Simulation summary

reaction of Nb(OH)2Cl3 with H2O to form Nb(OH)3Cl2 and HCl in the gas phase by ωB97X-D3(BJ) -> length of the new niobium–oxygen bond in the first reaction product 1.87 Å, Mayer bond order between the newly bonded Nb and O atoms in the first product 1.10, q_Nb (Hirshfeld, product 1) 0.92 e, length of the newly formed H–Cl bond in the second product 1.28 Å, MBO of the newly formed H–Cl bond in product 2 0.99